{"formula": "orthorhombic nickel aluminum phosphide Ni8Al2P", "sg": "Immm, #71", "xc": "r²SCAN", "mass per unit volume [g/cm3]": 7.478, "average nearest-neighbour interatomic distance [Å]": 2.282, "a [Å]": 4.000, "lattice constant b [Å]": 5.082, "c-axis lattice parameter [Å]": 12.11, "average first-shell bond length around the Ni site [Å]": 2.488}
{"formula": "C7H6IN3O4S2", "sg": "P1", "xc": "r²SCAN+D3(BJ)", "mass per unit volume [g/cm3]": 2.384, "average nearest-neighbour interatomic distance [Å]": 1.267, "a [Å]": 4.841, "lattice constant b [Å]": 6.599, "c-axis lattice parameter [Å]": 9.001, "average first-shell bond length around the I site [Å]": 2.091}
{"formula": "monoclinic Cd3Sn4GeO8", "sg": "Pm, #6", "case": "3 GPa", "xc": "rev-vdW-DF2", "mass per unit volume [g/cm3]": 6.441, "average nearest-neighbour interatomic distance [Å]": 2.101}
{"formula": "hexagonal hafnium zirconium carbide HfZrC2", "sg": "P-6m2, #187", "xc": "r²SCAN", "mass per unit volume [g/cm3]": 9.562, "average nearest-neighbour interatomic distance [Å]": 2.329, "a [Å]": 3.309, "c-axis lattice parameter [Å]": 21.52}
{"formula": "tetragonal Cd4SSe2Te", "sg": "I-42m, #121", "xc": "GGA-PBEsol", "mass per unit volume [g/cm3]": 5.552, "average nearest-neighbour interatomic distance [Å]": 2.595, "a [Å]": 6.130, "c-axis lattice parameter [Å]": 12.21, "average Cd-site bond length (4 nearest neighbors) [Å]": 2.654}
{"formula": "ZnSnO3", "sg": "Amm2", "xc": "GGA-PBEsol", "mass per unit volume [g/cm3]": 4.623, "average nearest-neighbour interatomic distance [Å]": 1.971, "a [Å]": 3.197, "lattice constant b [Å]": 5.862, "c-axis lattice parameter [Å]": 8.896, "average Sn-site bond length (4 nearest neighbors) [Å]": 1.963}
{"formula": "monoclinic In2NbSbO8", "sg": "P2, #3", "xc": "GGA-PBEsol", "mass per unit volume [g/cm3]": 6.570, "average nearest-neighbour interatomic distance [Å]": 1.974, "a [Å]": 4.846, "lattice constant b [Å]": 5.773, "c-axis lattice parameter [Å]": 5.173, "cell angle beta (conventional cell) [deg]": 91.66}
{"formula": "trigonal In-Ag-Ga compound In6Ag2Ga", "sg": "P-3m1, #164", "xc": "r²SCAN", "mass per unit volume [g/cm3]": 7.474, "average nearest-neighbour interatomic distance [Å]": 2.907, "a [Å]": 4.750, "c-axis lattice parameter [Å]": 11.08, "average In-site bond length (14 nearest neighbors) [Å]": 3.511}